Simulation summary

| Compound | Case | Method | Remark | Charge state stable throughout the bandgap of single-layer WSe2 [e] |
|---|---|---|---|---|
| O-vacancy–2F complex near the interface of an amorphous Al2O3 overlayer on monolayer WSe2 | in the amorphous Al2O3, 1.7 Å away from interface 1 | r2SCAN+rVV10 | one site in one model; shallow levels aren't counted | 0.00 |